Computed values

Crystal; Space group; Case; Functional; Remark; Result
tetragonal Pd7CuAs2; I4/mmm; substitutional silicon on the arsenic site, 1 in 6; PBEsol; doubtful: it relaxed to a cell whose proportions differ from the given one's by over 8%; mean density of states in a window of roughly ±0.4 eV centred on EF 0.472 states/eV per atom
hexagonal V2GaC; P63/mmc; substitutional manganese on the gallium site, 1 in 8; PBEsol; -; "mean density of states in a window of roughly ±0.4 eV centred on EF 0.567 states/eV per atom; spin polarization near the Fermi level -1.54 %; M_tot per cell 2.096 μ_B; largest local magnetic moment (spin contribution) 2.827 μ_B"
rocksalt zirconium(III) nitride; Fm-3m; substitutional oxygen on the nitrogen site, 1 in 27; r²SCAN; -; mean density of states in a window of roughly ±0.4 eV centred on EF 0.322 states/eV per atom
monoclinic In3N2As; Cm; neutral indium vacancy (site 4 of 6), 36-atom cell; r²SCAN; -; mean density of states in a window of roughly ±0.4 eV centred on EF 0.246 states/eV per atom
cubic MoCr4Pt; F-43m; substitutional tungsten on the chromium site, 1 in 16; PBEsol; -; mean density of states in a window of roughly ±0.4 eV centred on EF 0.919 states/eV per atom
trigonal Ti3Fe8Al; P3m1; substitutional tantalum on the titanium site (next to 1 Al, 12 Fe and 3 Ti), 1 in 9; r²SCAN; doubtful; "mean density of states in a window of roughly ±0.4 eV centred on EF 0.582 states/eV per atom; spin polarization near the Fermi level -6.28 %; M_tot per cell 42.81 μ_B; largest local magnetic moment (spin contribution) 2.481 μ_B"
tetragonal Ir3RhAl4; I4/mmm; -; SG4; -; mean density of states in a window of roughly ±0.4 eV centred on EF 0.329 states/eV per atom
Fe3Pt2Ni7; P4/mmm; Mn substituting for Ni (next to 4 Fe and 8 Ni), 1 in 28; r2SCAN+rVV10; -; "mean density of states in a window of roughly ±0.4 eV centred on EF 0.593 states/eV per atom; spin polarization near the Fermi level -57.47 %; M_tot per cell 66.46 μ_B; largest local magnetic moment (spin contribution) 3.624 μ_B"
monoclinic Ti7WSn2C4P2; Cm; close pair; r²SCAN; -; "mean density of states in a window of roughly ±0.4 eV centred on EF 0.376 states/eV per atom; defect pairing energy (negative when pairing is favourable) -0.046 eV"
A15 triniobium germanide; -; substitutional iron on the niobium site, 1 in 24; HSE06; -; mean density of states in a window of roughly ±0.4 eV centred on EF 0.744 states/eV per atom
epsilon-titanium(II) oxide; -; substitutional iron on the titanium site (6-fold site), 1 in 18; HSE06; -; "mean density of states in a window of roughly ±0.4 eV centred on EF 0.107 states/eV per atom; spin polarization near the Fermi level 15.11 %; M_tot per cell 4.789 μ_B; largest local magnetic moment (spin contribution) 3.552 μ_B"
tetragonal TiMoCo6; P4/mmm; neutral titanium on the cobalt site (next to 8 Co and 4 Ti), 32-atom cell; HISS; -; mean density of states in a window of roughly ±0.4 eV centred on EF 0.295 states/eV per atom